Simulation summary

PET-MAD-S 1.6 (machine-learned potential) run on ZrTe₂ (space group No. 164), Br_Te defect, biaxial ε_∥ = -0.75% on (0001), doping level 1/18 (remark: doubtful: it includes the strain energy of another functional's geometry) finished: substitution energy E_sub = -1.2 eV
DFT (LDA) run on K₂Li₈TaNbO₁₀ (space group No. 1) finished: E_form = -2.6 eV per atom
DFT-PBEsol run on W₃Ge₂Si₄ (100) surface (space group No. 12), 16.0 Å thick film finished: WF = 4.5 eV
MACE-MPA-0 (machine-learned potential) run on FeTaN2 (space group P-6m2), (11-20) surface, 5.9 Å film finished: surface energy γ = 0.8 J m-2
DFT-r2SCAN run on ordered Ge₀.₂₅Si₀.₇₅ (space group No. 10), P_Si defect (next to 1 Ge and 3 Si), 1 in every 24 substituted finished: substitution energy E_sub = 0.4 eV
DFT-PBE run on WSiC₂ (112̄0) surface (space group No. 186), 4.6 Å thick film (remark: doubtful: it includes the strain energy of another functional's geometry) finished: surface energy γ = 2.0 J m-2
DFT-PBEsol run on SnO₂ (0001) surface (space group No. 154), 10.4 Å thick film finished: surface energy γ = 0.6 J m-2
DFT-PBE run on cubic BaF₂ (111) surface (space group No. 225), 14.4 Å thick film finished: surface energy γ = 0.3 J m-2 [experiment: surface energy = 0.28 J/m² (single crystal, (111) face, low temperature, cleavage)]
DFT-PBE run on RuIr (space group No. 166), In_Ir defect, 1 in every 16 substituted finished: DOS near E_F (about ±0.4 eV) = 0.999 states/eV per atom
AM05 run on ZrNi2 (space group Fd-3m), Sc substituting for Zr, 25% Sc finished: DOS near E_F (about ±0.4 eV) = 0.911 states/eV per atom
DFT-PBEsol run on BP, slab model of the (101̄0) surface, ≈8-Å-thick layer finished: calculated lowest direct band-gap energy E_dir = 1.639 eV
PBE0@PBE run on AlTaO₄ (001) surface (space group No. 12), 12.4 Å thick film finished: conduction band minimum below the vacuum level = 2.1 eV